{"compound": "Bi1 Ca2 O6 Sc1", "space_group": "P2_1/c", "method": "G0W0@r2SCAN (with r2SCAN's spin-orbit coupling added)", "minimum vertical band gap from one-shot GW with spin-orbit coupling [eV]": 4.43, "calculated direct QP gap minus fundamental QP gap (G_0W_0, SOC included) [eV]": 0.11}
{"compound": "Ca2Sb2O7 (calcium pyroantimonate)", "space_group": "Imma", "method": "G0W0@r2SCAN (with r2SCAN's spin-orbit coupling added)", "minimum vertical band gap from one-shot GW with spin-orbit coupling [eV]": 4.85, "calculated direct QP gap minus fundamental QP gap (G_0W_0, SOC included) [eV]": 0.28}
{"compound": "CaSnO3 (calcium stannate)", "space_group": "Pnma", "method": "G0W0@r2SCAN (with r2SCAN's spin-orbit coupling added)", "minimum vertical band gap from one-shot GW with spin-orbit coupling [eV]": 4.89, "calculated direct QP gap minus fundamental QP gap (G_0W_0, SOC included) [eV]": 0.11}
{"compound": "Bi2 Na2 O12 Ti3 Zr1", "space_group": "P4", "method": "G0W0@r2SCAN (with r2SCAN's spin-orbit coupling added)", "minimum vertical band gap from one-shot GW with spin-orbit coupling [eV]": 3.77, "calculated direct QP gap minus fundamental QP gap (G_0W_0, SOC included) [eV]": 0.07}
{"compound": "Ge9 K2 Rb2", "space_group": "I4mm", "method": "G0W0@r2SCAN (with r2SCAN's spin-orbit coupling added)", "minimum vertical band gap from one-shot GW with spin-orbit coupling [eV]": 2.16, "calculated direct QP gap minus fundamental QP gap (G_0W_0, SOC included) [eV]": 0.23}
{"compound": "Be1 Ga4 Ge1 P8 Sn1 Zn1", "space_group": "Pmn2_1", "method": "G0W0@r2SCAN (with r2SCAN's spin-orbit coupling added)", "minimum vertical band gap from one-shot GW with spin-orbit coupling [eV]": 1.79, "calculated direct QP gap minus fundamental QP gap (G_0W_0, SOC included) [eV]": 0.00}